Calculated properties

crystal & symmetry & case & theory & remark & result \\
\hline
monoclinic Al2As4Sr3 & C2/c, #15 & - & r2SCANh, of the electrons alone, at long wavelengths & - & n_max − n_min 0.132; index of refraction (n) 2.760 \\
orthorhombic GeY2(201) slab & Pnma, #62 & - & r2SCAN+rVV10 & - & electron work function 3.42 eV \\
orthorhombic MgMnO4 & Cmcm, #63 & - & r²SCAN & - & shear modulus 46 GPa; Young modulus 113 GPa \\
orthorhombic CoSc2Zr & Pnma, #62 & - & r2SCAN with the coupling to phonons & - & Sommerfeld constant from r2SCAN with any spin-orbit coupling correction included 15.27 mJ/(mol K²) \\
orthorhombic NiSiZr2(001) slab & Amm2, #38 & - & r²SCAN & - & surface energy σ 1.55 J m-2 \\
orthorhombic Ca2IrO3 & Immm, #71 & - & r²SCAN & - & magnetic moment per atom 0.09 Bohr magnetons per atom \\
tetragonal NdSi4Sr & I-4m2, #119 & - & r²SCAN & 4f moments left out & magnetic moment per atom 0.00 Bohr magnetons per atom \\
tetragonal TaW7 & P4/mmm, #123 & - & r2SCAN+rVV10 & - & magnetic moment per atom 0.00 Bohr magnetons per atom \\
monoclinic NiS3Y4(10-1) slab & P2/c, #13 & spin polarization neglected & r²SCAN & - & surface energy σ 0.84 J m-2 \\
hexagonal AgGdSn & P6_3mc, #186 & - & r2SCAN, at 300 K with vibrations & - & r2SCAN volume at 300 K including vibrational effects 24.51 Å³ per atom \\
tetragonal CdGe2P4Zn & I-4, #82 & carriers: electrons & HSE06 & - & smallest HSE06 direct gap between the first and second conduction bands near the band edge (up to 5 eV) 0.22 eV \\
tetragonal Ga2MgN4Sn & I-42m, #121 & - & rev-vdW-DF2 & - & mean atomic volume 12.8 Å³ per atom \\
karrooite (MgO5Ti2) & Cmcm, #63 & - & AMSET without the carriers' screening of phonons (r2SCAN's bands fitted to HSE06's, with spin-orbit coupling) & - & μ_h (AMSET, 300 K) 34 cm²/Vs; peak thermoelectric power factor (PF) for holes calculated with AMSET at 300 K 12.5 μW/(cm K²); p-type Seebeck coefficient S (10¹⁹ cm⁻³, 300 K, AMSET) 356 uV/K; p-type zT_max at 300 K for an assumed κ_lat 0.25; AMSET hole mobility along the second-best axis at 300 K 10 cm²/Vs; polar optical phonon scattering rate of holes in the pure crystal at 300 K 36.3 per ps \\
tetragonal HfSb2(110) slab & P4/nmm, #129 & - & r2SCAN+rVV10 & - & surface energy σ 0.82 J m-2 \\
tetragonal BeCdS2 & I-42d, #122 & - & r2SCAN+rVV10 & - & bulk modulus B 79 GPa \\
zinc blende BiGa & F-43m, #216 & - & HSE06, intrinsic part, bands filled at 300 K & - & HSE06 SHC -5 ħ/e S/cm; σ_SH (HSE06, spin ∥ spin current) 0 ħ/e S/cm \\